{"compound": "F-modified TiN(100) (N → 3 F, 5.6 per nm²), initially bare", "system": "recoil ejection of F from the surface, single trajectory, F bonded to 3 Ti atoms of the slab and 2.81 Å lower than the highest atom, given 10.77 eV of kinetic energy along the outward normal, 0.71 nm² supercell, T = 0 K", "method": "r²SCAN molecular dynamics", "magnetic moment within the F's atomic spheres (at 47.58 fs) [μB]": 0.00, "magnetic moment within the F's atomic spheres (at 56.26 fs) [μB]": 0.24, "magnetic moment within the F's atomic spheres (at 67.34 fs) [μB]": 0.30, "magnetic moment within the F's atomic spheres (at 77.07 fs) [μB]": 0.34, "magnetic moment within the F's atomic spheres (at 89.36 fs) [μB]": 0.38}
{"compound": "fluorinated rutile GeO2(110), with 5.6 terminal F and 5.6 bridging F per nm²", "system": "recoil ejection of F from the surface, PKA: outermost F with 1 F–Ge bond to the surface, E_PKA = 5.418 eV, direction: outward normal, cell: 1.07 nm², temperature: 0 K, one trajectory", "method": "r²SCAN molecular dynamics", "magnetic moment within the F's atomic spheres (at 7.73 fs) [μB]": 0.00, "magnetic moment within the F's atomic spheres (at 17.91 fs) [μB]": 0.00, "magnetic moment within the F's atomic spheres (at 32.6 fs) [μB]": 0.54, "magnetic moment within the F's atomic spheres (at 50.59 fs) [μB]": 0.67, "magnetic moment within the F's atomic spheres (at 74.58 fs) [μB]": 0.72}